First-principles data

At the scalar-relativistic CCSD(T) level, an isolated pair of neutral Sr and Ba atoms (lowest electronic state found, relative to the separate atoms) (remark: not checked against measurements; less sure, as one determinant describes the pair poorly) shows an interatomic potential at 2.4 Å of 4.075 eV, an interatomic potential at 2.6 Å of 2.748 eV, an interatomic potential at 2.8 Å of 2.023 eV, an interatomic potential at 3 Å of 1.609 eV and an interatomic potential at 3.75 Å of 0.421 eV.